CsCo2Te2 (space group I4/mmm), NM calculation by r²SCAN+rVV10 → enthalpy of formation -0.24 eV per atom